Relaxed structures from a DFT study of Co on Si's site at the 30° Shockley partial in Si (Fd-3m)

They can include metastable forms and reference structures, such as a clean host or a free molecule. Learned potentials proposed many of the starting structures, and made any amorphous part.

The defect in the dipole's cell (CoSi575, net moment 1 μB), relaxed in r2SCAN:
576
Lattice="20.5541 -18.8822 0.9265 19.5229 18.8822 -0.7957 0 0 15.3992" pbc="T T T"
Si 11.991 9.032 -0.318
Si 27.572 9.812 -0.268
Si 16.5 5.89 -0.151
Si 25.386 6.67 -0.166
Si 25.363 9.018 -0.181
Si 14.225 9.831 -0.216
Si 14.242 12.208 -0.21
Si 16.554 3.533 -0.08
Si 23.232 3.529 -0.058
Si 23.176 5.882 -0.118
Si 18.726 6.669 -0.12
Si 18.705 9.026 -0.141
Si 20.93 9.807 -0.134
Si 20.937 12.164 -0.111
Si 23.157 12.948 -0.135
Si 16.489 12.966 -0.132
Si 16.538 15.327 -0.071
Si 23.191 15.304 -0.073
Si 21.024 2.74 -0.037
Si 18.784 16.111 -0.035
Si 12.384 -0.413 0.143
Si 18.93 -0.397 0.088
Si 14.557 0.389 0.073
Si 21.139 0.387 0.073
Si 12.424 -2.781 0.266
Si 25.758 -2.751 0.275
Si 28.088 -6.663 0.414
Si 10.289 -6.038 0.433
Si 10.285 -3.729 0.435
Si 30.321 -5.84 0.514
Si 30.331 -3.45 0.467
Si 8.051 -6.736 0.552
Si 5.876 -2.777 0.667
Si 32.592 -2.7 0.811
Si 5.951 -0.395 0.842
Si 3.787 0.408 0.927
Si 39.496 -0.399 1.026
Si 37.284 0.402 1.051
Si 32.779 -0.349 1.212
Si 4.062 2.763 1.155
Si 6.331 3.528 1.24
Si 6.375 5.893 1.318
Si 33.103 3.61 1.422
Si 33.128 5.946 1.474
Si 8.625 6.646 1.52
Si 28.703 6.704 1.61
Si 28.69 9.044 1.63
Si 10.874 9.84 1.582
Si 9.186 -0.626 1.717
Si 10.951 2.693 1.681
Si 30.896 2.871 1.661
Si 13.136 5.88 1.682
Si 15.352 9.041 1.724
Si 13.176 3.516 1.765
Si 26.543 3.548 1.813
Si 19.844 5.882 1.815
Si 26.504 5.899 1.752
Si 15.366 6.675 1.755
Si 22.062 6.664 1.808
Si 22.038 9.017 1.789
Si 17.586 9.815 1.777
Si 24.254 9.799 1.753
Si 24.253 12.148 1.774
Si 17.6 12.176 1.796
Si 19.831 12.956 1.819
Si 17.684 2.745 1.869
Si 24.348 2.745 1.873
Si 19.902 3.527 1.878
Si 19.878 15.314 1.883
Si 22.106 16.107 1.873
Si 15.607 -0.4 2.046
Si 22.272 -0.401 2.003
Si 28.812 -0.381 2.014
Si 11.248 0.366 2.039
Si 17.815 0.392 2.013
Si 24.472 0.392 1.984
Si 17.948 -16.12 2.077
Si 20.178 -15.325 2.065
Si 20.232 -12.967 2.143
Si 20.181 -3.536 2.121
Si 15.73 -2.754 2.131
Si 22.398 -2.754 2.132
Si 15.817 -12.16 2.197
Si 22.463 -12.182 2.163
Si 15.82 -9.811 2.226
Si 22.483 -9.822 2.196
Si 18.036 -9.027 2.19
Si 24.716 -9.044 2.247
Si 18.016 -6.674 2.181
Si 24.707 -6.682 2.229
Si 13.572 -5.908 2.241
Si 20.233 -5.891 2.174
Si 13.53 -3.554 2.193
Si 26.902 -3.532 2.239
Si 11.388 -9.071 2.345
Si 26.938 -5.895 2.311
Si 9.17 -2.887 2.326
Si 29.124 -2.71 2.322
Si 30.878 0.611 2.275
Si 29.2 -9.853 2.406
Si 11.376 -6.731 2.369
Si 31.449 -6.66 2.468
Si 6.943 -5.962 2.497
Si 6.96 -3.622 2.542
Si 33.696 -5.898 2.647
Si 33.742 -3.534 2.712
Si 7.252 0.362 2.694
Si 36.007 -2.769 2.798
Si 2.701 -0.405 2.836
Si 0.505 0.4 2.872
Si 36.274 -0.413 2.998
Si 34.11 0.394 3.058
Si 7.475 2.703 3.149
Si 34.196 2.768 3.289
Si 32.027 6.719 3.419
Si 9.747 3.43 3.537
Si 9.752 5.822 3.479
Si 11.992 9.029 3.534
Si 29.792 3.718 3.551
Si 29.789 6.025 3.55
Si 11.987 6.648 3.58
Si 14.23 9.814 3.642
Si 27.584 9.806 3.584
Si 14.321 2.737 3.732
Si 27.655 2.771 3.736
Si 16.493 5.891 3.7
Si 23.184 5.883 3.734
Si 18.722 6.669 3.731
Si 25.394 6.676 3.684
Si 18.703 9.027 3.708
Si 25.368 9.025 3.67
Si 20.929 9.809 3.715
Si 14.253 12.181 3.657
Si 20.94 12.168 3.736
Si 16.494 12.955 3.728
Si 23.164 12.952 3.713
Si 21.03 2.743 3.816
Si 16.546 3.53 3.772
Si 23.237 3.529 3.795
Si 16.548 15.314 3.796
Si 23.208 15.31 3.772
Si 18.787 16.106 3.825
Si 18.965 -0.394 3.936
Si 21.17 0.39 3.927
Si 27.7 0.406 3.909
Si 21.269 -16.117 3.981
Si 16.88 -15.312 4.029
Si 23.513 -15.324 4.013
Si 19.061 -2.748 4.036
Si 12.233 -0.429 4.049
Si 25.531 -0.399 3.954
Si 14.448 0.386 3.954
Si 16.916 -12.957 4.102
Si 23.572 -12.965 4.091
Si 19.135 -12.172 4.078
Si 19.145 -9.815 4.112
Si 21.368 -9.034 4.119
Si 21.351 -6.677 4.107
Si 16.905 -5.891 4.107
Si 23.577 -5.899 4.139
Si 16.853 -3.538 4.057
Si 23.528 -3.542 4.079
Si 12.418 -2.776 4.124
Si 25.748 -2.748 4.126
Si 25.815 -12.19 4.16
Si 12.509 -9.833 4.243
Si 25.842 -9.822 4.185
Si 14.714 -9.028 4.161
Si 14.695 -6.679 4.155
Si 28.082 -9.043 4.303
Si 28.092 -6.663 4.259
Si 10.246 -5.917 4.29
Si 10.226 -3.556 4.298
Si 30.345 -3.453 4.3
Si 8.047 -6.73 4.405
Si 30.33 -5.841 4.356
Si 5.915 -2.798 4.51
Si 32.632 -2.734 4.635
Si 6.121 -0.434 4.63
Si 3.909 0.389 4.731
Si 30.943 0.61 4.729
Si 39.501 -0.407 4.926
Si 33.002 -0.402 4.965
Si 37.317 0.4 4.972
Si 4.077 2.753 4.995
Si 6.342 3.516 5.074
Si 33.138 3.617 5.239
Si 6.382 5.885 5.159
Si 33.143 5.953 5.316
Si 30.941 2.864 5.372
Si 8.629 6.643 5.364
Si 10.873 9.842 5.432
Si 10.923 2.679 5.546
Si 13.126 5.87 5.536
Si 28.699 6.724 5.512
Si 28.69 9.059 5.508
Si 13.159 3.501 5.62
Si 26.504 5.901 5.608
Si 15.36 6.666 5.611
Si 15.351 9.031 5.584
Si 22.036 9.018 5.638
Si 17.587 9.808 5.631
Si 24.252 9.8 5.603
Si 24.247 12.147 5.628
Si 29.013 -0.35 5.749
Si 17.687 2.748 5.716
Si 24.353 2.745 5.73
Si 19.903 3.529 5.727
Si 26.549 3.548 5.659
Si 19.846 5.884 5.664
Si 22.063 6.664 5.656
Si 17.605 12.168 5.652
Si 19.836 12.953 5.671
Si 19.888 15.311 5.735
Si 22.118 16.107 5.718
Si 17.84 0.396 5.842
Si 17.957 -16.114 5.936
Si 20.183 -15.317 5.923
Si 15.641 -0.399 5.856
Si 22.269 -0.4 5.886
Si 24.471 0.393 5.88
Si 20.236 -12.959 5.996
Si 15.829 -12.152 6.042
Si 22.465 -12.173 6.017
Si 22.487 -9.814 6.047
Si 18.04 -9.023 6.042
Si 18.017 -6.67 6.035
Si 20.234 -5.889 6.027
Si 13.537 -3.555 6.043
Si 20.181 -3.534 5.974
Si 15.736 -2.753 5.975
Si 22.399 -2.753 5.986
Si 11.091 0.346 5.988
Si 15.825 -9.804 6.077
Si 24.721 -9.034 6.098
Si 24.717 -6.67 6.078
Si 13.578 -5.908 6.085
Si 26.925 -3.512 6.079
Si 11.389 -9.066 6.172
Si 11.38 -6.73 6.171
Si 26.952 -5.88 6.155
Si 29.16 -2.689 6.152
Si 29.201 -9.856 6.254
Si 31.445 -6.657 6.32
Si 9.143 -2.877 6.304
Si 6.938 -5.969 6.357
Si 6.943 -3.629 6.424
Si 33.694 -5.906 6.502
Si 33.742 -3.544 6.567
Si 2.769 -0.405 6.648
Si 7.085 0.391 6.646
Si 36 -2.767 6.655
Si 0.575 0.399 6.706
Si 36.199 -0.404 6.882
Si 34.016 0.43 6.937
Si 9.139 -0.623 6.957
Si 7.445 2.721 7.019
Si 34.174 2.788 7.142
Si 9.744 5.829 7.333
Si 32.036 6.722 7.265
Si 9.731 3.44 7.393
Si 29.865 3.555 7.371
Si 29.84 5.909 7.388
Si 11.983 6.651 7.431
Si 11.99 9.032 7.384
Si 27.575 9.808 7.448
Si 25.386 6.675 7.534
Si 25.363 9.022 7.519
Si 14.227 9.821 7.498
Si 14.248 12.193 7.518
Si 14.333 2.737 7.579
Si 27.678 2.774 7.578
Si 16.552 3.535 7.621
Si 23.232 3.528 7.644
Si 16.499 5.892 7.552
Si 23.177 5.882 7.585
Si 18.725 6.67 7.581
Si 18.704 9.027 7.561
Si 20.929 9.808 7.567
Si 20.936 12.165 7.591
Si 23.156 12.949 7.567
Si 16.494 12.957 7.577
Si 16.549 15.316 7.648
Si 23.19 15.305 7.63
Si 27.912 0.435 7.711
Si 21.025 2.741 7.666
Si 18.793 16.108 7.675
Si 21.285 -16.116 7.829
Si 12.381 -0.413 7.843
Si 18.938 -0.394 7.8
Si 25.688 -0.39 7.783
Si 14.554 0.389 7.774
Si 21.151 0.389 7.794
Si 16.872 -15.312 7.882
Si 23.526 -15.325 7.856
Si 23.579 -12.965 7.936
Si 19.135 -12.17 7.931
Si 16.847 -3.534 7.91
Si 23.544 -3.531 7.926
Si 19.057 -2.748 7.889
Si 16.914 -12.956 7.954
Si 25.822 -12.195 8.005
Si 19.148 -9.813 7.962
Si 25.845 -9.825 8.033
Si 14.711 -9.03 8.013
Si 21.372 -9.029 7.97
Si 14.686 -6.681 8.009
Si 21.36 -6.671 7.957
Si 16.898 -5.889 7.959
Si 23.587 -5.89 7.987
Si 12.423 -2.781 7.967
Si 25.773 -2.744 7.971
Si 12.497 -9.816 8.092
Si 28.092 -6.661 8.108
Si 10.289 -6.038 8.136
Si 10.284 -3.729 8.136
Si 28.084 -9.042 8.151
Si 30.325 -5.833 8.209
Si 30.335 -3.439 8.152
Si 8.052 -6.739 8.261
Si 5.875 -2.777 8.368
Si 32.619 -2.739 8.485
Si 5.947 -0.395 8.544
Si 3.781 0.408 8.633
Si 32.944 -0.411 8.839
Si 39.541 -0.406 8.755
Si 37.349 0.398 8.801
Si 4.06 2.762 8.857
Si 6.33 3.528 8.941
Si 6.375 5.894 9.018
Si 33.135 3.615 9.112
Si 33.142 5.951 9.167
Si 8.624 6.648 9.219
Si 30.941 2.851 9.32
Si 28.721 6.678 9.336
Si 28.699 9.027 9.346
Si 10.873 9.846 9.282
Si 9.183 -0.625 9.414
Si 10.95 2.693 9.381
Si 13.135 5.881 9.382
Si 26.509 5.902 9.447
Si 15.353 9.037 9.435
Si 13.174 3.517 9.465
Si 26.547 3.555 9.495
Si 19.844 5.882 9.516
Si 15.365 6.673 9.46
Si 22.062 6.664 9.508
Si 22.037 9.017 9.489
Si 17.586 9.814 9.482
Si 24.254 9.799 9.454
Si 24.253 12.148 9.474
Si 17.6 12.174 9.507
Si 19.832 12.955 9.524
Si 17.683 2.745 9.57
Si 24.36 2.743 9.569
Si 19.901 3.527 9.578
Si 19.88 15.313 9.593
Si 22.107 16.107 9.578
Si 15.603 -0.4 9.747
Si 22.325 -0.395 9.715
Si 28.961 -0.369 9.739
Si 11.245 0.366 9.738
Si 17.81 0.392 9.714
Si 24.552 0.394 9.701
Si 17.959 -16.116 9.784
Si 20.185 -15.32 9.769
Si 20.237 -12.962 9.846
Si 20.191 -3.53 9.822
Si 15.729 -2.754 9.832
Si 22.413 -2.749 9.833
Si 31.089 0.581 9.814
Si 15.828 -12.154 9.896
Si 22.467 -12.178 9.865
Si 15.826 -9.806 9.926
Si 22.487 -9.818 9.897
Si 18.042 -9.022 9.891
Si 24.72 -9.039 9.947
Si 18.022 -6.669 9.881
Si 24.714 -6.675 9.928
Si 13.572 -5.909 9.943
Si 20.24 -5.885 9.874
Si 13.53 -3.555 9.894
Si 26.918 -3.526 9.931
Si 11.39 -9.071 10.048
Si 26.946 -5.89 10.008
Si 9.169 -2.885 10.026
Si 29.146 -2.713 10.029
Si 29.199 -9.851 10.106
Si 11.376 -6.731 10.071
Si 31.444 -6.652 10.171
Si 6.943 -5.961 10.2
Si 6.96 -3.621 10.244
Si 33.685 -5.877 10.362
Si 33.714 -3.503 10.437
Si 7.252 0.363 10.393
Si 35.995 -2.765 10.503
Si 2.708 -0.406 10.553
Si 0.515 0.398 10.601
Si 36.264 -0.413 10.721
Si 34.086 0.378 10.789
Si 7.475 2.704 10.849
Si 34.191 2.754 10.989
Si 32.033 6.703 11.118
Si 9.747 3.432 11.237
Si 9.752 5.824 11.178
Si 11.99 9.033 11.234
Si 29.84 3.602 11.272
Si 29.821 5.947 11.268
Si 11.986 6.651 11.28
Si 14.225 9.825 11.347
Si 27.586 9.801 11.287
Si 14.32 2.736 11.431
Si 27.652 2.798 11.421
Si 16.494 5.887 11.402
Si 23.185 5.882 11.431
Si 18.721 6.668 11.431
Si 25.396 6.672 11.382
Si 18.704 9.026 11.409
Si 25.37 9.022 11.368
Si 20.929 9.808 11.416
Si 14.241 12.198 11.365
Si 20.942 12.166 11.438
Si 16.486 12.964 11.432
Si 23.165 12.95 11.414
Si 21.034 2.742 11.512
Si 16.545 3.528 11.472
Si 23.242 3.527 11.49
Si 16.531 15.324 11.503
Si 23.211 15.308 11.474
Si 18.775 16.108 11.529
Si 18.968 -0.395 11.629
Si 21.177 0.389 11.616
Si 27.864 0.463 11.647
Si 21.27 -16.116 11.688
Si 16.872 -15.315 11.731
Si 23.513 -15.324 11.716
Si 19.062 -2.75 11.734
Si 12.229 -0.43 11.748
Si 25.656 -0.393 11.677
Si 14.443 0.386 11.653
Si 16.914 -12.961 11.804
Si 23.572 -12.964 11.793
Si 19.134 -12.171 11.78
Si 19.146 -9.814 11.813
Si 21.372 -9.029 11.819
Si 21.359 -6.67 11.808
Si 16.904 -5.894 11.807
Si 23.588 -5.889 11.839
Si 16.853 -3.541 11.756
Si 23.547 -3.529 11.779
Si 12.417 -2.776 11.824
Si 25.781 -2.745 11.83
Si 25.814 -12.19 11.861
Si 12.508 -9.844 11.943
Si 25.84 -9.823 11.885
Si 14.712 -9.036 11.862
Si 14.694 -6.685 11.856
Si 28.079 -9.044 12.004
Si 28.086 -6.666 11.961
Si 10.246 -5.918 11.991
Si 10.226 -3.556 11.998
Si 30.326 -3.465 12.011
Si 8.048 -6.733 12.107
Si 30.316 -5.847 12.062
Co 30.443 0.686 12.059
Si 5.916 -2.795 12.211
Si 32.543 -2.609 12.309
Si 6.128 -0.432 12.333
Si 3.918 0.39 12.438
Si 32.537 -0.17 12.496
Si 39.472 -0.406 12.644
Si 37.275 0.4 12.697
Si 4.08 2.754 12.697
Si 6.344 3.518 12.774
Si 33.07 3.54 12.942
Si 6.383 5.886 12.86
Si 33.108 5.898 13.017
Si 30.906 2.609 13.123
Si 8.63 6.645 13.065
Si 10.873 9.845 13.133
Si 10.924 2.679 13.246
Si 13.126 5.87 13.235
Si 28.71 6.694 13.206
Si 28.695 9.037 13.201
Si 13.16 3.502 13.319
Si 26.504 5.896 13.306
Si 15.36 6.666 13.309
Si 15.351 9.031 13.28
Si 22.037 9.016 13.336
Si 17.586 9.81 13.329
Si 24.253 9.796 13.302
Si 24.249 12.145 13.327
Si 17.604 12.17 13.349
Si 17.688 2.746 13.414
Si 24.354 2.744 13.426
Si 19.904 3.528 13.423
Si 26.55 3.545 13.365
Si 19.846 5.882 13.362
Si 22.064 6.663 13.353
Si 19.836 12.954 13.369
Si 19.886 15.312 13.432
Si 22.116 16.106 13.417
Si 17.836 0.393 13.532
Si 17.944 -16.115 13.641
Si 20.174 -15.318 13.625
Si 15.638 -0.401 13.551
Si 22.276 -0.403 13.565
Si 29.14 -0.278 13.619
Si 24.482 0.391 13.556
Si 20.232 -12.96 13.698
Si 15.801 -12.186 13.743
Si 22.463 -12.173 13.717
Si 22.488 -9.812 13.748
Si 18.029 -9.037 13.742
Si 18.011 -6.681 13.734
Si 20.231 -5.894 13.725
Si 13.536 -3.558 13.741
Si 20.181 -3.538 13.672
Si 15.734 -2.755 13.673
Si 22.4 -2.756 13.682
Si 11.094 0.347 13.689
Si 15.81 -9.829 13.776
Si 24.723 -9.03 13.798
Si 24.722 -6.663 13.78
Si 13.577 -5.912 13.784
Si 26.94 -3.494 13.792
Si 11.389 -9.074 13.871
Si 11.38 -6.736 13.87
Si 26.959 -5.87 13.86
Si 29.182 -2.659 13.874
Si 29.2 -9.853 13.954
Si 31.438 -6.654 14.02
Si 9.144 -2.876 14.004
Si 6.938 -5.965 14.053
Si 6.944 -3.626 14.122
Si 33.667 -5.847 14.187
Si 33.686 -3.456 14.244
Si 35.96 -2.742 14.347
Si 2.767 -0.406 14.347
Si 7.092 0.392 14.346
Si 0.572 0.398 14.404
Si 36.017 -0.37 14.549
Si 33.752 0.446 14.576
Si 9.143 -0.623 14.659
Si 7.448 2.722 14.719
Si 34.135 2.774 14.854
Si 9.745 5.83 15.032
Si 32.023 6.701 14.964
Si 9.733 3.441 15.093
Si 29.855 3.503 15.073
Si 29.832 5.875 15.087
Si 11.984 6.651 15.13
Si 14.334 2.736 15.277
Si 27.656 2.762 15.293
Si 27.816 0.415 15.424
Si 21.282 -16.117 15.527
Si 25.615 -0.403 15.482
Si 16.842 -15.325 15.584
Si 23.524 -15.325 15.555
Si 23.578 -12.966 15.635
Si 19.122 -12.178 15.629
Si 16.844 -3.539 15.607
Si 23.533 -3.54 15.627
Si 19.054 -2.751 15.585
Si 16.898 -12.968 15.654
Si 25.821 -12.195 15.704
Si 19.141 -9.821 15.662
Si 25.843 -9.826 15.732
Si 14.704 -9.041 15.711
Si 21.366 -9.035 15.669
Si 14.683 -6.689 15.706
Si 21.353 -6.678 15.656
Si 16.894 -5.894 15.657
Si 23.58 -5.897 15.688
Si 12.491 -9.831 15.79
Si 28.082 -9.044 15.852
